Simulation summary

Task: estimate the PET-OMat-S (machine-learned potential) result for La2YLuO6 (space group Pm).
Answer: volume 15 Å³ per atom